Computed values

L12 Pd3Au | r2SCAN+rVV10 | average energy of the filled Au d states -3.97 eV
LuAu2In (Fm-3m) | r²SCAN | average energy of the filled Au d states -5.03 eV
half-Heusler MnAuSb | r²SCAN | average energy of the filled Au d states -6.22 eV